Calculated properties

## CaPt$_5$ [P6/mmm, no. 191]
GGA-PBEsol results
remark: not checked against measurements
ρ₀λ product along a (constant mean free path approximation): 14.0 ×10⁻¹⁶ Ω m²
ρ₀λ product along c (constant mean free path approximation): 8.46 ×10⁻¹⁶ Ω m²
orientation-averaged ρ₀λ figure of merit in the constant-mean-free-path approximation: 11.5 ×10⁻¹⁶ Ω m²

## otherwise hydrogen-covered 4H-SiC(0001), reaction SiHCl(g) → SiHCl* (addition to dangling bonds; one Si atom bonds to the bare site) at a bare Si atom, Si-H at a neighbouring site, 0.98 nm² periodic surface cell
ωB97M-V//r2SCAN+rVV10 results
remark: not checked against measurements
overall reaction energy, from the separated reactants to the product: -2.10 eV